PBEsol predicts that Mn(Ge)^0 (site 2 of 8) in Y4MnGe8 (Pmm2, #25) (26-atom cell, from the pure elements) (remark: doubtful) has a defect formation enthalpy ΔHf of 1.37 eV.